We ran HISS on a W–Si defect pair (W_Hf–Si_Hf) in monoclinic HfO2 (P21/c, #14) (μ_tot(q = -1) = 1 μB, μ_tot(q = -2) = 2 μB, q = -2 in a metastable atomic configuration) (remark: may be a broken-symmetry spin state) and found that its offset ΔQ of the potential energy curve minima for charge states -1 and -2 is 1.92 amu^½ Å and its peak atomic displacement for the -1/-2 charge-state pair is 0.13 Å.
We ran DD-r²SCAN on O-site N (N_O) in cubic Y2O3 (net spin moment: 0 μB for charge +1, 1 μB for charge 0) (remark: one charge is never the lowest (negative U); the spin is unsure) and found that its offset ΔQ of the potential energy curve minima for charge states +1 and 0 is 5.57 amu^½ Å and its peak atomic displacement for the +1/0 charge-state pair is 0.81 Å.
We ran DFT-HSE06 on interstitial O near the interface of Al2O3 on cation-terminated In0.5Ga0.5As(001) (0.8 Å into the In0.5Ga0.5As from interface 2, the lower cation-terminated (001) face of In0.5Ga0.5As against Al2O3, bonded to 1 As + 1 In at charge 0, bonded to 1 Ga + 2 In at charge -2) (remark: one site in one model; one charge is only metastable; this method missed its lab check; includes rebonding) and found that its total mass-weighted displacement, 0/-1 is 21.7 amu^½ Å.
We ran DD-r²SCAN on a H–Zn defect pair (H_i–Zn_Al) in α-Al2O3 (R-3c, #167) (μ_tot(q = 0) = 0 μB, μ_tot(q = -1) = 1 μB, q = 0 in a metastable atomic configuration) (remark: one charge is never the lowest (negative U)) and found that its offset ΔQ of the potential energy curve minima for charge states 0 and -1 is 2.62 amu^½ Å and its peak atomic displacement for the 0/-1 charge-state pair is 1.01 Å.
When a native N interstitial (N_i) in aluminum nitride (AlN) (net spin moment: 0 μB for charge +3, 1 μB for charge +2) is calculated with DFT-r2SCAN (remark: one charge would lose its carrier to a band), the offset ΔQ of the potential energy curve minima for charge states +3 and +2 is 3.27 amu^½ Å and the peak atomic displacement for the +3/+2 charge-state pair is 0.52 Å.
We ran DFT-HSE06 on Mg-site Mn (Mn_Mg) in magnesium oxide (MgO) (net spin moment: 3 μB for charge +2, 4 μB for charge +1) and found that its offset ΔQ of the potential energy curve minima for charge states +2 and +1 is 1.64 amu^½ Å and its peak atomic displacement for the +2/+1 charge-state pair is 0.24 Å.
When Os on Cd's site in zinc-blende CdTe (F-43m) (net spin 1 μB at charge +1 and 2 μB at charge 0) is calculated with DFT-HSE06 (remark: the spin is unsure), the offset ΔQ of the potential energy curve minima for charge states +1 and 0 is 5.40 amu^½ Å and the peak atomic displacement for the +1/0 charge-state pair is 0.19 Å.
We ran DD-r²SCAN on a vacancy–Ga defect pair (V_In–Ga_Zn) in indium gallium zinc oxide (InGaZnO4) (P2/m, #10) (ordered cation arrangement, at the In site with 6 O nearest neighbours, mean distance 2.19 Å, net magnetization 1 μB in charge state +1 and 2 μB in charge state 0, metastable structure in charge state +1) (remark: may be a broken-symmetry spin state; one charge is never the lowest (negative U); the same atoms are lower as another defect) and found that its offset ΔQ of the potential energy curve minima for charge states +1 and 0 is 3.48 amu^½ Å and its peak atomic displacement for the +1/0 charge-state pair is 0.22 Å.